Computed values

C4 Si3 W1 (Amm2, #38), -4.5% biaxial strain in the (001) plane
functional: hybrid DFT (HSE06)
average volume per atom: 10.5 Å3/atom

Ag2H6As2IBr (Pm)
functional: DFT (r2SCAN)
average distance from the As site to its 3 nearest neighbors: 1.504 angstrom